Simulation summary

PBEsol predicts that Co2CrGaO6 [No. 146] ((0001) plane strained biaxially by +1.6%, remaining dimensions unchanged) has a largest on-site spin moment of 2.563 μ_B, a median energy of optical transitions of 1.282 eV, a total energy per atom referenced to zero strain of 7.601 meV atom⁻¹ and a direction-averaged in-plane stress σ_ip (positive for tension) of 8.725 GPa. optB86b-vdW predicts that AlInMn2 [No. 123] (remark: doubtful: the cells may differ in a second way, such as a distortion that only some of them made, so their differences needn't come from the stated change) has a largest on-site spin moment of 2.452 μ_B. r2SCAN gives MnSbS2Br [C2/m] (-1% biaxial strain in the (001) plane) a largest on-site spin moment of 4.480 μ_B, a total energy per atom referenced to zero strain of 1.360 meV atom⁻¹ and a direction-averaged in-plane stress σ_ip (positive for tension) of -0.921 GPa. PBEsol+SOC gives CmS2 [No. 11] a largest on-site spin moment of 6.348 μ_B and a maximum on-site orbital magnetic moment (absolute value) of 0.090 μ_B. SCAN0 predicts that MoPO5 [C2/c] has a largest on-site spin moment of 0.893 μ_B. HSE06 gives Ca2CoCu2O2S2 [No. 139] (constrained to the Sr2Cu2CoO2S2 lattice) a largest on-site spin moment of 2.442 μ_B. HSE06 predicts that N4Nb2VZr [No. 10] (opposite spins on successive (100) layers) has a largest on-site spin moment of 2.213 μ_B. PBEsol predicts that MnPb4 [No. 69] ((001) plane strained biaxially by -1%) (remark: not the ground state) has a largest on-site spin moment of 3.327 μ_B, a total energy per atom referenced to zero strain of 2.167 meV atom⁻¹ and a direction-averaged in-plane stress σ_ip (positive for tension) of -1.150 GPa.